DFT results

Ge2PdPtSi2V6 (No. 6) | HISS | calculated band gap: 0.00 eV
Ba2MgSO6 (Fm-3m), (110) surface, 5.5 Å film | optB88-vdW | calculated band gap: 1.48 eV
(100)-oriented FeGe2Nb surface (No. 129), 3.6 Å film | DFT-PBEsol | mean distance to the nearest neighbour: 2.429 Å | distance between the film's outermost nuclei: 2.204 Å | shortest distance between two atoms: 2.387 Å
InGa4NAs4 (R3m), neutral Ga vacancy (site 1 of 4), 40-atom cell, from the pure elements | SevenNet-0 (machine-learned potential) | formation energy: 1.58 eV
Ag2Cr3TaS8 (P2/m) | PBEsol+DMFT (remark: not the ground state) | largest lasting moment of a d shell in the paramagnet: 3.072 μB | largest instantaneous moment of a d shell: 3.296 μB
HfS3Se3Zr2 (No. 146), nanosheet, 2 layers | rVV10 | cleavage energy: 0.40 J/m²
GdNbO4 (C2/c), P substituting for O (3-fold site), 1 in 16 | DFT-PBEsol (remark: doubtful: the run may have ended in a false, metastable or unconverged electronic or spin state) | net spin moment of the cell: 29 μB
CGe3Sn2 (No. 8) | DFT-HSE06 | density of states within about 0.4 eV of the Fermi level: 0.032 states/eV per atom
SnPtO4 (C2/m), sheet, 1 layer | rVV10 | formation energy: -1.03 eV per atom
HfTe5 (No. 8), nanosheet, 2 layers | r2SCAN+rVV10 | electron affinity: 4.37 eV
CaAu2Al (R-3m), (11-20) surface, 6.7 Å film | HSEsol | calculated band gap: 0.00 eV
AlB5Ga2N8 (No. 160), carbon-for-nitrogen substitution (site 6 of 8), 3.12% C | r2SCAN+rVV10 (remark: doubtful) | net spin moment of the cell: 0.355 μB | largest spin moment on one atom: 0.105 μB